Simulation summary

Q: What does ωB97M-V//ωB97X-D3(BJ) give for the gas-phase dissociation TaCl4(NEt2) → TaCl4 + NEt2 (remark: not checked against measurements)?
A: The bond cleavage energy at 0 K is 3.21 eV.